DFT results

When rhombohedral BeHg₃Te₃S (space group R3m) is calculated with r²SCAN, the conduction-band effective mass is 0.07 m0.